formula	functional	remark	result
R3m Sb2TeSe2(0001) on F-43m ZnTe(110)	r2SCAN+rVV10 with HSE06 band edges	this method missed its lab check	Ev(Sb2TeSe2) - Ev(ZnTe) 0.49 eV
tetragonal ZnSnAs2(101)/tetragonal AgInS2(101) heterointerface, coincidence cell 2	r2SCAN+rVV10	this method missed its lab check	Ev(ZnSnAs2) - Ev(AgInS2) 0.35 eV; Ec(ZnSnAs2) - Ec(AgInS2) -0.17 eV
cubic CuBr(100)/tetragonal ZnSnP2(100) heterointerface, coincidence cell 2	r2SCAN+rVV10 with dielectric-dependent hybrid r2SCAN band edges	not checked against measurements	Ev(CuBr) - Ev(ZnSnP2) -0.12 eV
P42/mnm MgF2(110) on F-43m BAs(111)B	r2SCAN+rVV10 with HSE06 band edges	-	Ev(MgF2) - Ev(BAs) -6.78 eV; Ec(MgF2) - Ec(BAs) 1.09 eV
I4mm BaSrTi2O6(100) [perovskite (110)] on Ia-3 Gd2O3(110)	r2SCAN+rVV10 with HSE06 band edges	4f levels left out	Ev(BaSrTi2O6) - Ev(Gd2O3) -0.18 eV; Ec(BaSrTi2O6) - Ec(Gd2O3) -2.27 eV
tetragonal Bi2OS2(001)/rhombohedral MgAl2Se4(0001) heterointerface	r2SCAN+rVV10 with HSE06 band edges	-	Ev(Bi2OS2) - Ev(MgAl2Se4) 0.11 eV; Ec(Bi2OS2) - Ec(MgAl2Se4) -1.19 eV
rhombohedral CaCN2(01-12)/rhombohedral Bi2Te2Se(0001) heterointerface	r2SCAN+rVV10 with HSE06 band edges	this method missed its lab check	Ev(CaCN2) - Ev(Bi2Te2Se) -0.18 eV; Ec(CaCN2) - Ec(Bi2Te2Se) 4.44 eV
P-4m2 AlGaAs2(001) [zincblende (100)] on I-42d MgGeP2(001)	r2SCAN+rVV10 with HSE06 band edges	-	Ev(AlGaAs2) - Ev(MgGeP2) 0.46 eV; Ec(AlGaAs2) - Ec(MgGeP2) 0.12 eV